* GaTa2C MAX phase, Ag substituting for Ga (Ag_Ga), 1 in 8: r²SCAN a-axis length 3.112 Å, lattice parameter c 13.64 Å, mean dopant-site bond length (CN = 12) 2.989 Å, volumetric strain based on volume per atom 0.927 %
* Ta4ZnC2P in P-6m2, Ge substituting for C, 1 in 8: r²SCAN a-axis length 3.274 Å, lattice parameter c 12.42 Å, mean dopant-site bond length (CN = 6) 2.425 Å, volumetric strain based on volume per atom 3.569 %
* cubic AlRhIrMg in F-43m, #216: r²SCAN a-axis length 6.051 Å, calculated density 10.39 g/cm³, mean nearest-neighbour distance 2.620 Å, minimum distance between any two atoms 2.620 Å
* triclinic ordered Rb2AgAsSe0.5S3.5 in P1, #1, far pair: HSE a-axis length 7.880 Å, lattice constant b 11.31 Å, lattice parameter c 11.60 Å, d_min(Se–Se) 4.841 Å